Calculated properties

Compound  Symmetry  System  Functional  Remark  Result  measured
ScAl2B3N6  Cm  neutral B interstitial, 36-atom cell  OFR2  -  calculated largest Eg near the Fermi energy 0.871 eV; calculated energy of the lowest unoccupied state relative to the highest occupied state 0.000 eV  -
Zn2AgBa  R-3m, No. 166  neutral B interstitial, 32-atom cell, chemical potentials of the pure elements  HSE06  doubtful: it includes the strain energy of another functional's geometry  defect formation energy 1.86 eV  -
ScTi2PtN  I4/mcm  (100) surface, 8.5 Å film  r2SCAN  -  DOS near EF (about ±0.2 eV) 0.551 states/eV per atom  -
gersdorffite-Pca21 (nickel arsenide sulfide)  -  (010) surface plane, 11.2 Å thin film  HSE06  -  DOS near EF (about ±0.2 eV) 0.397 states/eV per atom  -
Au2RbPSe4(010)  I222, No. 23  12.0 Å thin film  PBEsol+D3(BJ)  doubtful: it includes the strain energy of another functional's geometry  E_surf 0.38 J/m²  -
ordered In0.2Ga0.2Al0.6As(010)  Cm, No. 8  8.1 Å thin film  r2SCAN  -  EA 3.99 eV  -
LaLuO3  P3m1  (11-20) surface, 7.5 Å film  PBEsol  -  EA 1.37 eV  -
HgGeS(11-20)  P3m1, No. 156  8.9 Å thin film  LDA  -  EA 4.66 eV  -
strontium monoaluminate  C2, No. 5  -  PBEsol  -  Hill shear modulus 43.14 GPa; VRH Young's modulus 109.8 GPa; Poisson's ratio from the Hill-averaged bulk and shear moduli 0.272; polycrystalline P-wave velocity 6.237 km/s; speed of sound (shear waves, polycrystal) 3.489 km/s; ΘD (elastic) 482.5 K  -
NbHfSeSTe2  P1, No. 1  -  r2SCAN+D3(BJ)  -  crystallographic density Dx 6.916 g/cm3; average nearest-neighbour interatomic distance 2.615 Å; cell length a 7.339 Å; unit-cell edge length b 7.367 Å; c-axis lattice parameter 7.369 Å; mean nearest-neighbour (NN) distance of selenium for a coordination number of 3 2.624 Å  -
GaNbF6  R-3, No. 148  Zr at the Nb position, 1 out of 4  r2SCAN  -  maximum local spin moment 0.179 μ_B  -
PbCa7O4Po4  I-42m, No. 121  -  LDA  doubtful: it includes the strain energy of another functional's geometry  mixing enthalpy with respect to P4/nmm Pb2OPo and P4/nmm Ca2OPo 31.26 meV atom⁻¹  -
Ti4Mo3  C2/m  -  MS-PBEl  doubtful: it includes the strain energy of another functional's geometry  enthalpy of formation -0.10 eV/atom  -
ZrAg5  C2/m  (110) surface, 11.0 Å film  PBEsol  -  E_surf 1.48 J/m²  -
Mo2WTa3  -  slab model of the (100) surface, around 9 Å in thickness, indices relative to the ordered structure's axes, outermost Mo exchanged for Cr  PBEsol  doubtful  DOS near EF (about ±0.2 eV) 0.983 states/eV per atom  -
InS  Pnnm  Zn substituting for S, 1 in 16  TASK  -  calculated largest Eg near the Fermi energy 0.248 eV; calculated energy of the lowest unoccupied state relative to the highest occupied state 0.000 eV  undoped InS (orthorhombic, Pnnm): band gap = 1.9 eV
Ag7Pd2  P-31m, No. 162  Au at the Ag position (next to 10 Ag and 2 Pd), 1 out of 21  AM05  doubtful: it includes the strain energy of another functional's geometry  substitutional energy -0.15 eV  -
chromous bromide(001)  P4_2/mnm, No. 136  5.6 Å thin film  HSE06  -  maximum local spin moment 3.873 μ_B  -
CoRhMnTi  F-43m, No. 216  -  PBEsol  -  cell length a 5.936 Å; crystallographic density Dx 8.404 g/cm3; average nearest-neighbour interatomic distance 2.570 Å; minimum nearest-neighbour distance 2.570 Å  -
AlSc2Si2  P4/mbm, No. 127  neutral B interstitial, 30-atom cell, chemical potentials of the pure elements  AM05  doubtful: it includes the strain energy of another functional's geometry  defect formation energy 0.94 eV  -
InAu2PdCo  P3m1, No. 156  -  PBEsol  -  DOS near EF (about ±0.4 eV) 0.948 states/eV per atom; maximum local spin moment 1.888 μ_B  -
chalcopyrite CuBSe2  -  Ag at the Cu position, 1 out of 10  HSE06  -  calculated largest Eg near the Fermi energy 2.446 eV; calculated energy of the lowest unoccupied state relative to the highest occupied state 2.446 eV  -
GaNiIr2  Fm-3m, No. 225  Co at the Ir position, 1 out of 16  PBEsol  -  substitutional energy 0.00 eV  -
lithium ozonide(100)  Imm2, No. 44  8.2 Å thin film  r2SCAN+rVV10  -  vacuum work function 5.41 eV  -
FeMn3Hf2(10-10)  P6_3/mmc, No. 194  12.5 Å thin film  PET-OMat-S (machine-learned potential)  -  E_surf 2.31 J/m²  -
Na3B20  Cmmm, No. 65  neutral B monovacancy (site 4 of 6), cell size N_atoms = 46  PBEsol  -  DOS near EF (about ±0.4 eV) 0.074 states/eV per atom  -
Hf3La2O9  I23, No. 197  -  HSE06  -  calculated largest Eg near the Fermi energy 4.423 eV; calculated energy of the lowest unoccupied state relative to the highest occupied state 4.423 eV  -
CuAg6(10-11)  R-3, No. 148  14.2 Å thin film  HSE06  -  DOS near EF (about ±0.2 eV) 0.261 states/eV per atom  -
RhMo2Ta3  P4/mmm, No. 123  Cr at the Mo position, 1 out of 8  r2SCAN  -  DOS near EF (about ±0.4 eV) 0.613 states/eV per atom  -
G-phase Al12Mn  -  In at the Al position, 1 out of 24  r2SCAN+SOC  -  DOS near EF (about ±0.4 eV) 0.289 states/eV per atom  -
Ga3NP2(010)  Imm2, No. 44  10.9 Å thin film  r2SCAN  -  ionization energy 5.46 eV  -
GaCrAg2O4  C2/m, No. 12  neutral O monovacancy (next to 1 Ag and 3 Ga), cell size N_atoms = 32  PBEsol  -  net μ_spin per cell 0.000 μ_B; maximum local spin moment 2.412 μ_B  -